formula  space group  theory  energy of mixing ΔE_mix (reference states: SiC and SnC, both in space group Imm2) [meV/atom]
SnSiC2  Cm  hybrid DFT (HSE06)  83.21